At the one-shot HSE06 on r2SCAN+rVV10 orbitals and geometries level, an antipolar Pbca ZrO2 (201) slab in vacuum (3 cation layers) (hkl relative to a 10.1 Å × 5.3 Å × 5.1 Å cell, unpassivated) (remark: not checked against measurements) shows a parent-crystal ΔE vs. bulk monoclinic (P21/c) of 54.5 meV per cation.

At the r2SCAN+rVV10 level, an isolated slab with 3 metal-atom layers built from bulk P21/c Hf0.5Zr0.5O2 in the (001) orientation (Hf and Zr ordered on alternating planes, unpassivated) (remark: not checked against measurements) shows a parent-crystal ΔE vs. bulk monoclinic (P21/c) of 0.4 meV per cation.

At the PBEsol on r2SCAN+rVV10 geometries level, a free-standing (201) film of 5 cation layers cut from antipolar orthorhombic (Pbca) HfO2 (indexed on a 10.0 × 5.2 × 5.0 Å cell, bare) (remark: not checked against measurements) shows a parent-crystal ΔE vs. bulk monoclinic (P21/c) of 42.3 meV per cation.